When the reaction SiF4(g) → SiF3* + F* (dissociative adsorption) at two neighbouring rebonded atoms at a step's foot (bare Si and bare Si) on otherwise H-covered Si(001)-(2×1) with SB steps (rebonded) (4.73 nm² cell) is calculated with r2SCAN+rVV10, the Si-Si bond length of the newly formed bond in the product is 2.31 Å and the d(F-Si) of the new bond, product is 1.61 Å.
When the reaction SiH2Cl* + H* → SiH2* + HCl(g) (elimination from an adsorbed fragment; the group's Cl leaves with the other site's H, and its Si atom bonds to that site) at two neighbouring atoms of a step's edge (Si-SiH2Cl and Si-H) on stepped (000-1) surface of 4H-SiC (bilayer step height), all other surface sites capped by H (2.62 nm² cell) is calculated with r2SCAN+rVV10, the Si-Si bond length of the newly formed bond in the product is 2.41 Å.
We ran r2SCAN+rVV10 on the reaction Si-H* + SiH(NMe2)3 → Si-SiH(NMe2)2* + HNMe2 (ligand exchange on a hydrogen-ended surface) on Si0.5Ge0.5(100)-(2×1) slab whose dimer atoms each carry one H (1.22 nm² cell) (remark: one random arrangement of the alloy) and found that its Si-Si bond length of the newly formed bond in the product is 2.35 Å.